First-principles data

ZrO₂/W₃Mo interface | r²SCAN (remark: a learned potential made the glass) | work function of the separated electrode 4.22 eV | unrelaxed W_sep 3.15 J/m²